HSE06 hybrid DFT run on Li2FeTiO4 (space group Cm) finished: maximum on-site magnetic moment = 3.39 μ_B, magnetisation μ0M = 0.00 T, min(E_non-FM) − EFM = -128 meV per magnetic atom
r2SCAN meta-GGA run on Si5 Ta6 (space group Ibam) finished: ρ = 11.97 g/cm^3, ΔE vs. competing phases = 91 meV/atom, cohesive energy = 6.98 eV per atom, N(EF) = 0.44 per eV per atom
HSE06 hybrid DFT run on Ba2 Ca2 O1 Sb2 (space group I4/mmm) finished: calculated minimum direct band gap = 0.95 eV
HSE06 hybrid DFT run on Li2BiTe3 (space group P-1) finished: calculated minimum direct band gap = 0.75 eV, calculated Eg^SOC = 0.33 eV
r2SCAN meta-GGA run on Mg2 O6 Sb1 Sc1 (space group R3) finished: rigidity modulus = 84 GPa, tensile modulus = 215 GPa
r2SCAN meta-GGA run on gallium(III) oxide (Ga2O3) (space group Cc) finished: ρ = 4.49 g/cm^3, ΔE vs. competing phases = 164 meV/atom, cohesive energy = 4.76 eV per atom; vs measured: Ga2O3 (α (corundum type), R-3c): density 6.4762 g/cm³ (297 K, X-ray density); Ga2O3 (β, monoclinic, C2/m): cohesive energy 4.9031 eV per atom (0 K)
DFT (PBEsol) run on Au2 Ca1 Cd5 (space group Immm) finished: ρ = 9.63 g/cm^3, ΔE vs. competing phases = 10 meV/atom, N(EF) = 0.35 per eV per atom
PBEsol+DMFT at 600 K with a fixed double counting run on Fe2CoSn (space group F-43m) finished: minimum of the magnetic-ion character at the VBM and at the CBM (DMFT, 0 if gapless or if the gap is set by a wide band) = 0.00 %
PBEsol+DMFT at 600 K, paramagnetic run on Ba1 O9 V4 (space group P2/c) finished: largest unscreened (instantaneous) local moment along one axis within DMFT = 1.61 μ_B, maximum persistent local magnetic moment along one axis in the paramagnetic state (DMFT) = 0.97 μ_B, DMFT band gap in the paramagnetic phase = 0.0 eV
diffusion Monte Carlo on cohesion (with LDA's fixed nodes) run on O6 Si2 Zr1 (space group C2/c) finished: DMC cohesive energy = 6.864 eV per atom
r2SCAN meta-GGA run on B2 Mn2 Si1 (space group Cmmm) finished: heat of formation = -0.30 eV per atom
r2SCAN meta-GGA run on Fe6 Ge6 Mn1 (space group P6/mmm) finished: ρ = 7.76 g/cm^3, ΔE vs. competing phases = 37 meV/atom, cohesive energy = 4.23 eV per atom, N(EF) = 0.40 per eV per atom